Calculated properties

short-circuited W(110)/Hf0.5Zr0.5O2(001)/W(110) capacitor with a polar Pca2_1 film, 8 cation planes thick, ordered alloy, bcc W strained to fit the film, abrupt single-domain model, polarization counted from cubic fluorite, with Ti in place of all the outermost cations at its top interface, polarized away from the top interface, at the interface that the polarization points toward by r2SCAN+rVV10 (remark: not checked against measurements) → density of atomic contacts across the interface between film-side O and electrode-side W 8.8 per nm², shortest distance from a film oxygen atom to an electrode tungsten atom 2.02 angstrom, mean separation of film O and electrode W atoms in contact across the interface 2.09 angstrom, density of atomic contacts across the interface between film-side Zr and electrode-side W 15.1 per nm², shortest distance from a film zirconium atom to an electrode tungsten atom 2.83 angstrom, mean separation of film Zr and electrode W atoms in contact across the interface 3.26 angstrom